Simulation summary

Compound  Case  Functional  Remark  Fermi level above the monoclinic HfO2 VBM at which charge states +2 and 0 have equal formation energy [eV]
an O vacancy with added NH near the interface of monoclinic HfO2(001) on amorphous SiO2  0.7 Å into the monoclinic HfO2 from interface 1  r²SCAN  one site in one model; the same calculation in HSE06 missed its lab check  1.37